With HSE06, we obtain for Ge migration by the interstitial mechanism in Al2O3 (corundum, charge 0) (remark: this method missed its lab check) a diffusion barrier in the (0 0 1) plane of 1.92 eV.
Calculations on the (11-20) surface of MgCd4Se5 [R3m] (ending in MgCd4Se5 over MgCd4Se5, from the bulk band edges) with r²SCAN+rVV10 yield an ionization potential (IP) of 6.02 eV.
With HSE06, we obtain for the (110) face of La3BiSe6 [Cmc2_1] (Se termination above La, from the bulk band edges) an EA of 3.65 eV.
Calculations on the (001) face of CeRhSi3 [I4mm] (Rh termination above 2 Si) with r2SCAN yield an E_vac − EF of 4.40 eV.
Calculations on a chlorine-on-oxygen substitution in Ba3Bi2(PO4)4 [C2/c] (crystallographic site 8f, atomic coordinates (0.07, 0.09, 0.05)) with r²SCAN with HSE06 band edges yield a zero-phonon line for hole capture in charge state 0 of 3.87 eV, a Franck–Condon relaxation energy on hole trapping by the 0 charge state of 1.50 eV, a mean energy of the phonons coupled to hole capture by a centre of charge 0 of 48 meV, a classical hole capture barrier from the configuration coordinate diagram (initial charge 0) of 0.94 eV, a PL band maximum ħω_max for radiative capture of a VBM hole in charge state 0 of 2.37 eV and a FWHM at room temperature of the luminescence from hole capture by a centre of charge 0 of 0.74 eV.
With r²SCAN with HSE06 band edges, we obtain for a magnesium-on-zirconium antisite in Mg6ZrO8 [Fm-3m] (remark: further charges may be stable; The perfect crystal gains by a distortion that a defect or a carrier set off in another calculation, so it is probably unstable at 0 K, and these numbers are for the undistorted form) a N_unpaired (q = -1) of 1 and a N_unpaired (q = -2) of 0.00.
Calculations on the (100) surface of SrMgSbF [P4/nmm] (ending in SrMgSbF over SrMgSbF, from the bulk band edges) with HSE06 yield an EA of 2.39 eV.
Calculations on the (100) face of NbOI2 (niobium oxide diiodide) [C2] (I termination above I and Nb2O2, from the bulk band edges) with r²SCAN+rVV10 yield an EA of 4.41 eV.
Calculations on the (311) face of cubic Laves phase YbRh2 (Yb termination above 3 Rh) with r2SCAN yield an E_vac − EF of 3.60 eV.
With r²SCAN+rVV10, we obtain for the (001) surface of MgCd2ZnSe4 [I-4] (ending in half a plane of CdZn over 2 Se, from the bulk band edges) an EA of 4.75 eV.
With r²SCAN with HSE06 band edges, we obtain for the hydrogen interstitial in Mg3Al14O24 [Cm] (growth conditions giving the lowest defect formation energy) (remark: further charges may be stable) a defect formation energy ΔHD,q (q = +1, EF = EV) of -2.80 eV and a defect formation energy ΔHD,q (q = -1, EF = EV) of 6.73 eV.
Calculations on a magnesium-on-sodium substitution in K6Na3GaSb4 [P6_3/mmc] (growth conditions giving the lowest defect formation energy) with r²SCAN+rVV10 with HSE06 band edges (remark: further charges may be stable) yield a formation energy with the Fermi level at midgap of 0.54 eV.
Calculations on the (10-10) face of wurtzite beryllia (BeO termination above BeO, from the bulk band edges) with HSE06 yield an ionization potential (IP) of 8.36 eV.
With r2SCAN, we obtain for the (001) face of orthorhombic barium metaniobate [C222_1] (Ba2O2 termination above 3 O and, on the other side, 3 O termination above 2 Nb) a surface energy γ̄ (mean of top and bottom surfaces) of 0.94 J m⁻², an ESS − EV (filled surface states) of 0.19 eV and a mean direction-averaged surface stress (tensile positive) of 0.2 N/m.
With r²SCAN+rVV10, we obtain for the (001) face of ordered MgTe0.2Se0.8 [I-4m2] (a half-occupied layer of Te termination above Mg) an ESS − EV (filled surface states) of 1.13 eV and a scalar surface stress ½ Tr f (positive if tensile) of 0.8 N/m.
Calculations on Ag3NiBr8 [C2/m] with r²SCAN+U+rVV10 yield a V/N of 26.4 Å³ per atom.